DD-PBE0 on HSE06 geometries gives Se on O's site in InGaZnO4 (P2/m) (Ga and Zn ordered in rows, charge +1, spin 1/2, on the O site with 2 Ga and 2 Zn at a mean 2.03 Å, about Cs symmetry, nucleus: In with 6 O at 2.12 to 2.27 Å, 3.44 Å from the atom with the most spin) (remark: this charge is never the stable one) a quadrupole coupling eQVzz/h of ¹¹⁵In of 176 MHz and a net spin on the atom (in its Voronoi cell) of -0.001 electrons.

DD-PBE0 on HSE06 geometries predicts that fluorine replacing oxygen next to a silicon-site vacancy in quartz (silica) (P3221) (-2 charge state, S = 1/2, symmetry close to C1) (remark: HSE06, which gave the structure, may spread the hole too far) has a net spin on all the F atoms of 0.00 electrons, a net spin on all the O atoms of 0.99 electrons and a net spin on all the Si atoms of 0.01 electrons.